First-principles data

Tl3MnO6 in Ibca by HSE => E_g (HSE06) 1.00 eV
CrGe2O6 in Fdd2 by HSE => E_g (HSE06) 1.69 eV